[r2SCAN+D3(BJ)] monoclinic CuAgS6 (No. 12): volume = 20.9 Å³/atom